DFT results

CuInSiTe4 in I-4
functional: HSE06
remark: doubtful
electron effective mass: 0.25 m₀

Rb2GeF4Br2 in I4/mmm
functional: GGA-PBEsol
electron effective mass: 0.62 m₀